crystal & space group & case & theory & remark & result \\
\hline
gaseous PbS & - & name: lead monosulfide & G0W0@ωB97X-D3(BJ)//ωB97X-D3(BJ) & not checked against measurements & E$_B$ of occupied level 2 (numbered from the HOMO, degenerate levels grouped) 9.4 eV; E$_B$ of occupied level 3 (numbered from the HOMO, degenerate levels grouped) 15.1 eV; E$_B$ of occupied level 4 (numbered from the HOMO, degenerate levels grouped) 20.2 eV \\
metal-ferroelectric-metal stack of (111)-oriented Pca2_1 Hf$_{0.5}$Zr$_{0.5}$O$_2$ and Ir(111) electrodes at zero bias & - & 6 cation planes thick, ordered alloy, fcc Ir strained to fit the film, abrupt single-domain model, polarization counted from cubic fluorite, with 1/2 O added and 1/2 H added for each outermost cation at its top interface, at the bottom electrode & PBEsol on r2SCAN+rVV10 geometries & the same calculation in r2SCAN+rVV10 missed its lab check; includes any change in the interface's bonding & Φ$_n$(P away from electrode) − Φ$_n$(P toward electrode) -0.09 eV \\
neutral Si–Ge bond hydrolysis in SiH$_2$(GeH$_3$)–GeH$_3$ (SiGe cluster model) in water & - & no further explicit waters, etchant at 1 mol/L, direct path with no adduct & ωB97M-V/C-PCM//B3LYP-D4 & this method missed its lab check; the change with temperature is unreliable; ωB97M-V's barriers for Ge and SiGe are far above those from measured etch rates & base-10 logarithm of the per-bond Eyring rate (s⁻¹) in neat water at 80 °C -12.0; base-10 logarithm of the per-bond Eyring rate (s⁻¹) in neat water at 160 °C -8.1 \\
B4 ZnO & - & zinc-site bismuth, net spin 1 μB at charge +2 and 0 μB at charge +1 & HISS & such barriers missed their lab check, and real ones can be far lower & Marcus activation energy for electron capture by the defect in charge state +2 1.00 eV; height of the crossing point above the initial-state minimum in the configuration coordinate diagram, hole capture at q = +1 0.00 eV; ΔE$_b$ for h⁺ capture (Marcus), initial charge state +1 0.00 eV \\
amorphous ternary oxide containing gallium and zinc in a mole ratio of 1 to 1 & - & Zn atom (bonded to 4 O; 2.85 Å from the defect) at interstitial H (charge -1; as H on metal; nearest metals Ga at 1.5 Å, Zn at 2.8 Å, Zn at 2.9 Å, Ga at 3.1 Å and Ga at 3.2 Å) & DFT (r2SCAN) & not checked against measurements; a learned potential made the glass; usually not the lowest form at this charge; without the cell's charged background, about 0.2 eV higher per unit of positive charge; with the core hole its sign may differ & Zn 1s binding energy shift in the initial-state approximation, relative to the Zn mean in the pristine film -0.13 eV; ΔE$_B$(Zn 1s, initial state) with respect to the same site in the defect-free cell -0.11 eV \\
orthorhombic HfO$_2$ & Pca2$_1$ & hafnium-site aluminum next to hafnium-site tantalum, charge -1, spin 1/2, about C1 symmetry, nucleus: Al with 6 O at 1.89 to 2.10 Å, part of the defect, 3.73 Å from the atom with the most spin & DD-PBE0 on HSE06 geometries & the electron may be partly the host's own; the sign means little, as η is near 1 & ²⁷Al C$_Q$ 2.24 MHz \\
O-deficient, N-doped monoclinic Hf$_{0.5}$Zr$_{0.5}$O$_2$ (P21/c), 3.12% of anion sites holding N and 1.56% of O sites empty for charge neutrality & - & clamped to the polar phase's (111) plane at -2% biaxial strain, in its own lowest orientation, one quasi-random Hf16Zr16O61N2 cell & r2SCAN+rVV10 & not checked against measurements; the monoclinic phase is strongly distorted & energy difference from the polar Pca2_1 film, E − E$_{film}$(Pca2_1) 5.6 meV per formula unit \\
tetragonal (P42/nmc) Hf$_{0.5}$Zr$_{0.5}$O$_2$ doped with 12.5 at.% Ti (cation basis) & - & clamped to the polar phase's (001) plane at +2% biaxial strain, in its own lowest orientation, one quasi-random Hf14Zr14Ti4O64 cell & DFT (LDA) & the same calculation in r2SCAN+rVV10 missed its lab check; the tetragonal cell is distorted, and is tetragonal only on average & energy difference from the polar Pca2_1 film, E − E$_{film}$(Pca2_1) 7.2 meV per formula unit \\